At the optB88-vdW on rev-vdW-DF2 geometries level, an ordered monolayer of the thiol C11H24S (R-SH → RS* + ½ H2, R = undecyl) on pristine (111) facet of Ir (molecules packed at 5.24 per nm², 1 to a cell) (remark: this kind of calculation missed its lab check; such changes were mostly too negative; noisy by about 0.05 eV) shows a change in work function on coating of -2.34 eV.

At the BEEF-vdW on rev-vdW-DF2 geometries level, an ordered monolayer of the carboxylic acid C12H22O2 (R-COOH → RCOO* + ½ H2, R = undec-10-enyl) on bare Al(111) (4.84 molecules per nm², 1 per cell) (remark: this kind of calculation missed its lab check; such changes were mostly too negative; a thicker slab binds a little more weakly) shows a change in work function on coating of -1.30 eV.

At the rev-vdW-DF2 level, an ordered monolayer of the phosphonic acid C7H9O3P (R-PO(OH)2 → RPO3H* + ½ H2, R = benzyl) on pristine (110) facet of Ta (molecules packed at 3.72 per nm², 2 to a cell) (remark: this kind of calculation missed its lab check; such changes were mostly too negative) shows a change in work function on coating of -2.21 eV.

According to optB88-vdW on rev-vdW-DF2 geometries, an ordered monolayer of the phosphonic acid C11H25O4P (R-PO(OH)2 → RPO3H* + ½ H2, R = 11-hydroxyundecyl) on bare RuAl(110) (3.99 molecules per nm², 1 per cell) (remark: this kind of calculation missed its lab check; r2SCAN+rVV10's magnetism here may be an artefact; such changes were mostly too negative; noisy by about 0.05 eV) has a change in work function on coating of -0.78 eV.

At the rev-vdW-DF2 level, an ordered monolayer of the carboxylic acid C8H8O2 (R-COOH → RCOO* + H*, R = benzyl, H* on a surface anion) on clean (10-10) facet of AlN (molecules packed at 3.24 per nm², 1 to a cell) (remark: this kind of calculation missed its lab check; such changes were mostly too negative) shows a change in work function on coating (the step in the vacuum level, with no band bending) of -1.35 eV.

According to optB88-vdW on rev-vdW-DF2 geometries, an ordered monolayer of the silanetriol C10H7F17O3Si (O-H* + R-Si(OH)3 → O-Si(OH)2R* + H2O, R = 1H,1H,2H,2H-perfluorodecyl) on hydroxylated rutile SnO2(110), with 4.7 terminal OH and 4.7 bridging OH per nm² (molecules packed at 3.11 per nm², 2 to a cell) (remark: this kind of calculation missed its lab check; sensitive to the slab's thickness; such changes were mostly too negative; the silanes aren't cross-linked) has a change in work function on coating (the step in the vacuum level, with no band bending) of 1.05 eV.

According to rev-vdW-DF2, an ordered monolayer of the aminosilane C16H37NSi (O-H* + R-SiMe2(NMe2) → O-SiMe2R* + HNMe2, R = dodecyl) on ZrO2(-111) (monoclinic), hydroxylated, 4.5 bridging OH·nm⁻² (molecules packed at 2.25 per nm², 1 to a cell) (remark: this kind of calculation missed its lab check; such changes were mostly too negative; includes a rearrangement of the surface) has a change in work function on coating (the step in the vacuum level, with no band bending) of 0.13 eV.

According to rev-vdW-DF2, an ordered monolayer of the thiol C10H5F17S (R-SH → RS* + ½ H2, R = 1H,1H,2H,2H-perfluorodecyl) on bare CoSi2(111), ending in a Si-Co-Si trilayer (molecules packed at 3.28 per nm², 2 to a cell) (remark: this kind of calculation missed its lab check; such changes were mostly too negative) has a change in work function on coating of -0.08 eV.

According to BEEF-vdW on rev-vdW-DF2 geometries, an ordered monolayer of the carboxylic acid C9H18O2 (R-COOH → RCOO* + ½ H2, R = octyl) on pristine (10-10) facet of Ru (molecules packed at 4.36 per nm², 1 to a cell) (remark: this kind of calculation missed its lab check; such changes were mostly too negative) has a change in work function on coating of -1.21 eV.

At the optB88-vdW on rev-vdW-DF2 geometries level, an ordered monolayer of the thiol C4H10S (R-SH → RS* + H*, R = butyl, H* on a surface anion) on bare RuO2(110) (2.55 molecules per nm², 1 per cell) (remark: this kind of calculation missed its lab check; r2SCAN+rVV10's magnetism here may be an artefact; such changes were mostly too negative; noisy by about 0.05 eV; without spin, though the layer may be magnetic) shows a change in work function on coating of -0.92 eV.

According to rev-vdW-DF2, an ordered monolayer of the carboxylic acid C12H25NO2 (R-COOH → RCOO* + ½ H2, R = 11-aminoundecyl) on pristine (110) facet of Mo (molecules packed at 3.58 per nm², 1 to a cell) (remark: this kind of calculation missed its lab check; such changes were mostly too negative; a carboxylate has bent over, and binds through its carbon too) has a change in work function on coating of -1.76 eV.

According to optB88-vdW on rev-vdW-DF2 geometries, an ordered monolayer of C6H6O (R-OH → RO* + H*, R = phenyl, H* on a surface anion) on clean (10-10) facet of GaN (molecules packed at 3.04 per nm², 1 to a cell) (remark: this kind of calculation missed its lab check; such changes were mostly too negative) has a change in work function on coating (the step in the vacuum level, with no band bending) of -0.88 eV.

At the optB88-vdW on rev-vdW-DF2 geometries level, an ordered monolayer of the phosphonic acid C12H27O3P (R-PO(OH)2 → RPO3H* + ½ H2, R = dodecyl) on bare Cu(110) (3.72 molecules per nm², 1 per cell) (remark: this kind of calculation missed its lab check; such changes were mostly too negative; noisy by about 0.05 eV; a thicker slab binds a little more weakly) shows a change in work function on coating of -0.68 eV.

At the r2SCAN+rVV10 on rev-vdW-DF2 geometries level, an ordered monolayer of the phosphonic acid C18H39O3P (R-PO(OH)2 → RPO3H* + ½ H2, R = octadecyl) on bare Pt(111) (5 molecules per nm², 1 per cell) (remark: this kind of calculation missed its lab check; such changes were mostly too negative; includes a rearrangement of the surface) shows a change in work function on coating of -2.29 eV.

According to optB88-vdW on rev-vdW-DF2 geometries, an ordered monolayer of the carboxylic acid C9H18O2 (R-COOH → RCOO* + H*, R = octyl, H* on a surface anion) on bare tetragonal SrTiO3(001), SrO-ended (molecules packed at 3.3 per nm², 1 to a cell) (remark: this kind of calculation missed its lab check; such changes were mostly too negative) has a change in work function on coating (the step in the vacuum level, with no band bending) of 1.51 eV.

At the optB88-vdW on rev-vdW-DF2 geometries level, an ordered monolayer of the alcohol C12H26O (R-OH → RO* + ½ H2, R = dodecyl) on clean (100) facet of TiN (molecules packed at 3.74 per nm², 1 to a cell) (remark: this kind of calculation missed its lab check; such changes were mostly too negative; noisy by about 0.05 eV) shows a change in work function on coating of 0.03 eV.

At the optB88-vdW on rev-vdW-DF2 geometries level, an ordered monolayer of the aminosilane C22H49NSi (O-H* + R-SiMe2(NMe2) → O-SiMe2R* + HNMe2, R = octadecyl) on Si(111), with one OH on each top Si atom (molecules packed at 2.23 per nm², 2 to a cell) (remark: this kind of calculation missed its lab check; such changes were mostly too negative) shows a change in work function on coating (the step in the vacuum level, with no band bending) of -0.31 eV.

According to optB88-vdW on rev-vdW-DF2 geometries, an ordered monolayer of the aminosilane C15H35NSi (O-H* + R-SiMe2(NMe2) → O-SiMe2R* + HNMe2, R = undecyl) on (0001) face of 4H-SiC fully covered with OH, one on each surface Si atom (molecules packed at 3.05 per nm², 1 to a cell) (remark: this kind of calculation missed its lab check; on the hexagonally stacked one of this polytype's two terraces; such changes were mostly too negative; the uncoated slab has two close forms, which differ in work function; the reference surface relaxed to a lower form) has a change in work function on coating (the step in the vacuum level, with no band bending) of -0.56 eV.

At the rev-vdW-DF2 level, an ordered monolayer of the thiol C18H38S (R-SH → RS* + ½ H2, R = octadecyl) on pristine (0001) facet of Co (molecules packed at 4.76 per nm², 1 to a cell) (remark: this kind of calculation missed its lab check; such changes were mostly too negative) shows a change in work function on coating of -1.86 eV.

At the rev-vdW-DF2 level, an ordered monolayer of the alkyne C6H10 (R-C≡CH → RCC* + ½ H2, R = butyl) on clean (110) facet of NiAl (molecules packed at 4.33 per nm², 1 to a cell) (remark: this kind of calculation missed its lab check; such changes were mostly too negative) shows a change in work function on coating of -1.37 eV.

According to BEEF-vdW on rev-vdW-DF2 geometries, an ordered monolayer of the alkyne C8H6 (R-C≡CH → RCC* + ½ H2, R = phenyl) on pristine (111) facet of Ag (molecules packed at 3.97 per nm², 2 to a cell) (remark: this kind of calculation missed its lab check; such changes were mostly too negative) has a change in work function on coating of -1.02 eV.

According to r2SCAN+rVV10 on rev-vdW-DF2 geometries, an ordered monolayer of the sulfonic acid C6H6O3S (R-SO3H → RSO3* + H*, R = phenyl, H* on a surface anion) on bare MgO(100) (4.55 molecules per nm², 2 per cell) (remark: this kind of calculation missed its lab check; such changes were mostly too negative) has a change in work function on coating (the step in the vacuum level, with no band bending) of 0.22 eV.

According to optB88-vdW on rev-vdW-DF2 geometries, an ordered monolayer of the thiol C12H10S (R-SH → RS* + H*, R = biphenyl-4-yl, H* on a surface anion) on bare anatase TiO2(101) (5.17 molecules per nm², 2 per cell) (remark: this kind of calculation missed its lab check; such changes were mostly too negative; protons moved, so the layer isn't quite the equation's product) has a change in work function on coating (the step in the vacuum level, with no band bending) of -1.31 eV.

According to optB88-vdW on rev-vdW-DF2 geometries, an ordered monolayer of the aminosilane C14H16F17NSi (O-H* + R-SiMe2(NMe2) → O-SiMe2R* + HNMe2, R = 1H,1H,2H,2H-perfluorodecyl) on hydroxylated monoclinic HfO2(-111), with 2.3 terminal OH and 2.3 bridging OH per nm² (2.29 molecules per nm², 1 per cell) (remark: this kind of calculation missed its lab check; such changes were mostly too negative) has a change in work function on coating (the step in the vacuum level, with no band bending) of 0.84 eV.

At the rev-vdW-DF2 level, an ordered monolayer of the phosphonic acid C12H11O3P (R-PO(OH)2 → RPO3H* + ½ H2, R = biphenyl-4-yl) on pristine (111) facet of Ni (molecules packed at 3.21 per nm², 1 to a cell) (remark: this kind of calculation missed its lab check; such changes were mostly too negative) shows a change in work function on coating of -1.22 eV.

According to r2SCAN+rVV10 on rev-vdW-DF2 geometries, an ordered monolayer of the phosphonic acid C6H7O3P (R-PO(OH)2 → RPO3H* + ½ H2, R = phenyl) on pristine (110) facet of Nb (molecules packed at 3.72 per nm², 2 to a cell) (remark: this kind of calculation missed its lab check; such changes were mostly too negative; a ring has leant over, and binds through its carbons; a proton has passed between the heads, so the equation gives their average form) has a change in work function on coating of -1.35 eV.

At the BEEF-vdW on rev-vdW-DF2 geometries level, an ordered monolayer of the sulfonic acid C4H10O3S (R-SO3H → RSO3* + H*, R = butyl, H* on a surface anion) on clean wz-ZnO(10-10) surface (molecules packed at 2.39 per nm², 2 to a cell) (remark: this kind of calculation missed its lab check; such changes were mostly too negative) shows a change in work function on coating (the step in the vacuum level, with no band bending) of 0.24 eV.

According to optB88-vdW on rev-vdW-DF2 geometries, an ordered monolayer of the carboxylic acid C7H6O2 (R-COOH → RCOO* + ½ H2, R = phenyl) on pristine (111) facet of Au (molecules packed at 3.92 per nm², 2 to a cell) (remark: this kind of calculation missed its lab check; such changes were mostly too negative; noisy by about 0.05 eV; without the herringbone reconstruction) has a change in work function on coating of -0.99 eV.

At the BEEF-vdW on rev-vdW-DF2 geometries level, an ordered monolayer of the amine C8H19N (R-NH2 → RNH2*, R = octyl) on pristine (0001) facet of Re (molecules packed at 3.81 per nm², 1 to a cell) (remark: this kind of calculation missed its lab check; such changes were mostly too negative) shows a change in work function on coating of -2.60 eV.

At the rev-vdW-DF2 level, an ordered monolayer of the phosphonic acid C8H19O3P (R-PO(OH)2 → RPO3H* + H*, R = octyl, H* on a surface anion) on bare hexagonal La2O3(0001) (2.99 molecules per nm², 2 per cell) (remark: this kind of calculation missed its lab check; such changes were mostly too negative; protons moved, so the layer isn't quite the equation's product; includes a rearrangement of the surface) shows a change in work function on coating (the step in the vacuum level, with no band bending) of -0.45 eV.

According to r2SCAN+rVV10 on rev-vdW-DF2 geometries, an ordered monolayer of the phosphonic acid C10H6F17O3P (R-PO(OH)2 → RPO3H* + ½ H2, R = 1H,1H,2H,2H-perfluorodecyl) on bare Pd(111) (3.05 molecules per nm², 1 per cell) (remark: this kind of calculation missed its lab check; r2SCAN+rVV10's magnetism here may be an artefact; such changes were mostly too negative) has a change in work function on coating of 0.57 eV.

At the optB88-vdW on rev-vdW-DF2 geometries level, an ordered monolayer of the sulfonic acid C12H26O3S (R-SO3H → RSO3* + H*, R = dodecyl, H* on a surface anion) on bare rutile GeO2(110) (molecules packed at 2.8 per nm², 1 to a cell) (remark: this kind of calculation missed its lab check; sensitive to the slab's thickness; such changes were mostly too negative) shows a change in work function on coating (the step in the vacuum level, with no band bending) of -2.13 eV.